Crystal, Space group, Case, Functional, Remark, Electron work function [eV], lab value
MoSeTe, P6₃mc, "ultrathin sheet, 4 ML", LDA, doubtful, 3.6, -
Ru, -, "(0001) film, about 8 Å thick", vdW-DF, -, 4.8, -
bcc tantalum metal(001) surface, -, 21.3-Å-thick slab, AM05, -, 3.7, "work function = 4.15 eV (single crystal, (001) face)"
HfNbC₂(110) surface, P4/mmm, 9.1-Å-thick slab, PBE, -, 3.5, -
Zn₂C(001) surface, P4₂/mnm, 6.6-Å-thick slab, PBEsol+D3(BJ), -, 5.0, -
Hf₂CN(110) surface, P4/mmm, 9.1-Å-thick slab, rev-vdW-DF2, -, 3.3, -
ordered Zr₀.₂₅Ti₀.₇₅N(010) surface, C2/m, 4.6-Å-thick slab, PBEsol, -, 3.1, -
Cu2NiSn, Cmcm, "(001) surface, 8.6 Å film", PBEsol, -, 4.7, -
PtPdSi₂(010) surface, Pmc2₁, 18.0-Å-thick slab, PBEsol, -, 4.8, -
NiAg₃, -, "(111)-oriented film, slab thickness of about 9 Å", PBEsol, -, 4.8, -
ordered W₀.₅Mo₀.₅Te₂, Pmn2₁, "ultrathin sheet, 2 ML", rev-vdW-DF2, -, 3.7, -
AlBP2, Cm, "(010) surface, 8.3 Å film", PBEsol, -, 5.1, -
ordered Hf₀.₈Zr₀.₂S₂, -, "arsenic dopant on a sulfur site (site 3 of 3) in a sheet, 5% As doping", HSE06, "doubtful: the cells may be in different spin or electronic states, so their differences needn't come from the stated change", 6.3, -
TiCu, P4/mmm, "(110) surface, 7.4 Å film", PBE, -, 3.8, -
B2 TiZn(110) surface, -, 8.8-Å-thick slab, optB88-vdW, -, 4.7, -
ordered NbAs₀.₅P₀.₅(010) surface, Imm2, 8.5-Å-thick slab, WC+SOC, -, 4.6, -
Au₃CuIn₂, -, "(110)-oriented film, slab thickness of about 8 Å", r2SCAN+SOC, -, 4.5, -
K4ZnCSe, R3m, "(11-20) surface, 8.3 Å film", PBEsol, doubtful, 1.4, -
TaN, P-62m, "(10-10) surface, 12.0 Å film", LDA, -, 4.2, "TaN (phase not stated): work function = 4.3 eV (film, approximate, gate metal)"
elemental tin (Sn), -, "(001)-oriented film, t ≈ 9 Å, outermost Sn atoms replaced with As", WC, -, 4.3, -
Ni2GeSi, P21/m, "(010) surface, 5.1 Å film", PBEsol, -, 4.6, -
Fe2P-type dipalladium silicide(101̄0) surface, -, 5.6-Å-thick slab, r²SCAN, -, 4.7, Pd2Si (P-62m): work function = 5.1 eV (approximate mid-value of reported values)
MnZn, Pm-3m, "(110) surface, 8.5 Å film", LDA, not the ground state, 4.5, -
RhCuAl₄(100) surface, I422, 9.0-Å-thick slab, PBEsol, -, 4.4, -
nickel monoarsenide (NiAs), -, "(112̄0)-oriented film, slab thickness of about 7 Å", revPBE, -, 4.8, -
TaNiAl₂(100) surface, I4̄m2, 7.6-Å-thick slab, PW91, -, 4.1, -
B33 ZrNi, Cmcm, "(001) surface, 12.2 Å film", PW91, -, 3.9, -
NbAlMo, P3m1, "(11-20) surface, 11.3 Å film", r2SCAN+SOC, -, 4.4, -
Hf4ZrN5, Immm, "(010) surface, 9.1 Å film", PBE, -, 2.2, -
platinum monosilicide (PtSi), -, "(100)-oriented film, t ≈ 11 Å, outermost Si atoms replaced with Ge", PW91, -, 4.8, -
dinickel boride (Ni₂B), I4/mcm, "(101) facet, 4.8-Å-thick slab", PBEsol, -, 5.1, -
Au₃AgIn(112̄0) surface, P3m1, 9.2-Å-thick slab, r²SCAN, -, 4.6, -